La2Co2Te (P63/mmc); r2SCAN; nearest-neighbour Co–Co distance: 2.40 Å; shortest La–Co distance: 3.08 Å; shortest La–Te distance: 3.32 Å